According to PBEsol ΔSCF on r2SCAN+rVV10 geometries, a Cl atom (in C2H6ClSi; bonded to Si, and to Hf of the surface) of reacted SiMe2Cl2 (split into C2H6ClSi (on Hf and O) and Cl (on Hf)) on hydroxylated monoclinic HfO2(-111), with 2.3 terminal OH and 2.3 bridging OH per nm² (coverage 0.76 per nm²) (remark: not checked against measurements; other products may be lower) has a core-level Cl 2p3/2 binding-energy shift (relative to Cl bonded to Si in gaseous SiMe2Cl2) of -1.05 eV.